{"compound": "HfNi3", "space_group": "P63/mmc", "method": "DFT-r2SCAN", "average vacancy-set energy [eV]": 2.04}
{"compound": "Ni25Y4Zr", "space_group": "Cmmm", "method": "DFT-r2SCAN", "average vacancy-set energy [eV]": 1.43}
{"compound": "NbMnSi", "space_group": "Pnma", "method": "DFT-r2SCAN", "average vacancy-set energy [eV]": 2.57}
{"compound": "CoFe4", "space_group": "I4/mmm", "method": "DFT-r2SCAN", "average vacancy-set energy [eV]": 2.11}
{"compound": "Al7CuZr4", "space_group": "P-3m1", "method": "DFT-r2SCAN", "average vacancy-set energy [eV]": 1.98}
{"compound": "TiV2Tc3", "space_group": "P4/mmm", "method": "DFT-r2SCAN", "average vacancy-set energy [eV]": 3.13}
{"compound": "AlCo4Ge3", "space_group": "R3", "method": "DFT-r2SCAN", "average vacancy-set energy [eV]": 0.59}
{"compound": "Ge3Nb4Sc", "space_group": "I4/mcm", "method": "DFT-r2SCAN", "average vacancy-set energy [eV]": 1.49}